Computed values

hexagonal Na2BaSnO4 (No. 187) / MACE-MPA-0 (machine-learned potential) / energy of formation -1.8 eV per atom
zinc-blende copper(I) bromide, +2% biaxial strain parallel to (001) / PET-OMAD-S (machine-learned potential) / lowest optical phonon at the zone centre (negative if imaginary) 133.5 cm⁻¹
Ga4TeSe3 (P3m1), +1% uniaxial strain along [0001], other dimensions held / PBE+D3(BJ) / mean distance to the nearest neighbour 2.489 Å / shortest distance from Ga to its first shell of neighbours 2.440 Å / longest distance from Ga to its first shell of neighbours 2.622 Å
tetragonal ordered Mg0.5Zn0.5Cu3 (No. 123), +1.6% (110) biaxial strain, out-of-plane dimension fixed / DFT-r2SCAN / density of states within about 0.2 eV of the Fermi level 0.288 states/eV per atom / energy relative to the unstrained cell 5.081 meV/atom / mean in-plane stress, positive in tension 4.340 GPa